| Crystal | System | Theory | Remark | Result |
|---|---|---|---|---|
| MoCl₅ on Ge(100)(2×1) with a single OH and a single H on each dimer, the OH groups aligned on one side of the row | molecular adsorbate, areal density 0.78 nm⁻² | HSE06-D3//r²SCAN+rVV10 | not checked against measurements; a bond of the surface opens | Ead (negative values indicate attraction to the surface) -2.14 eV |
| clean m-ZrO₂(-111) | ligand transfer O* + BF3 → O-BF2* + F*, which hands F to a top Zr atom (originally bonded to 6 O), 1.33 nm² surface cell | HSE06-D3(BJ)//r²SCAN+rVV10 | not checked against measurements; the ligand ends on another atom | ΔE_rxn (separated reactants → product) -2.09 eV; reaction energy relative to the separated reactants, at the most favorable site found -2.17 eV |
| MgZnO₂ in space group Pmc2₁ with 3.12% Ge substitution on the Zn sublattice, 6.6×10²⁰ cm⁻³ | ordered alloy, charge-neutral dopants repeated periodically, cell at the pristine-host r2SCAN lattice, dopant site symmetry m (Cs), spin-orbit omitted | LAK on r²SCAN geometries | not checked against measurements; another form is close in energy, and other methods may prefer it | energy shift upon doping of the lowest component of the split valence band maximum -0.206 eV; spectral weight of the lowest sublevel of the split valence band edge 16 %; doping-induced shift of the second-lowest VBM-derived level -0.030 eV; spectral weight of the second-lowest sublevel of the split valence band edge 44 %; energy shift with doping of the third-lowest level split from the valence band edge 0.121 eV; spectral weight of the third-lowest level into which the valence band edge splits 32 % |
| hydroxylated w-ZnO(0001) with a bridging OH coverage of 5.6 nm⁻² | C atom (in C5H15N2Sn; bonded to 3 H and N; one of 4 alike) of the adsorbed product of the step O-H* + SnMe(NMe2)3 → O-SnMe(NMe2)2* + HNMe2, surface coverage 0.92 nm⁻² | HSE06 ΔSCF on r²SCAN+rVV10 geometries | its lab check passed, but had no case like this; the slab has an unscreened polarization field; the slab's own field lowers the top's lines by roughly 0.2 eV against the substrate's; the product may have lower forms | C 1s binding energy (referenced to the vacuum level of the adsorbate-free surface, calibrated to one measured line) 288.96 eV |
| diffusion of B along the coincidence interface between Rh(111) and Ti-terminated TiN(111) | coincidence-site match of 16:13 surface cells, θ = 13.9°, TiN strain -0.4%, -0.4% | r²SCAN | this method missed its lab check; an idealized interface | segregation energy referenced to the solute's lowest-energy site in bulk Rh (negative values favor segregation) -0.28 eV |
| amorphous oxide with a metal composition of In:Ga:Zn = 1:3:2 | O atom (neighbours Ga at 1.93 Å (which has 3 O), Ga at 1.97 Å (4 O), Zn at 2.10 Å (5 O), In at 2.27 Å (5 O); 2.87 Å from the defect) at an O vacancy (charge 0; the missing O was bonded to 2 Ga and 1 Zn; nearest metals Ga at 1.5 Å, Ga at 1.5 Å, Zn at 2.0 Å, Ga at 2.9 Å and Zn at 3.5 Å) | r²SCAN | such values missed their lab check; a learned potential made the glass | nuclear quadrupole coupling constant C_Q of ¹⁷O 2.47 MHz; electric-field-gradient (EFG) asymmetry η 0.14 |
| perovskite SrTiO3 with 3 Nd for Sr and 3 Al for Ti in 8 formula units | one quasi-random cell, stress-free, space group P1, pseudocubic axes a ≤ b ≤ c | LDA | not checked against measurements; the cell is polar, so this may be a frozen ferroelectric's response; omits the quantum motion that keeps real SrTiO3 non-polar; includes local shifts around the defects | P_ionic from formal oxidation states 2.7 μC/cm2 |
| aqueous Si-Si bond cleavage of SiHF-Si by HF plus H₃O⁺, ten-atom silicon cage capped with H, edge site, as on the (100) face (cluster model) | 3 more waters included explicitly, 1 mol dm⁻³ etchant with its components already associated, proceeds associatively | ωB97M-V/C-PCM//B3LYP-D4 | this method missed its lab check | ΔG of the reactant complex vs. separated reactants (25 °C) 35.7 kJ mol⁻¹; Gibbs free energy change for forming the intermediate adduct from the separated reactants at 25 °C 67.5 kJ mol⁻¹; Gibbs free energy of TS2 (Si–Si cleavage with 2 H transfers) relative to the separated reactants at 25 °C 121.9 kJ mol⁻¹; Gibbs free energy of the product complex relative to the separated reactants at 25 °C -63.2 kJ mol⁻¹ |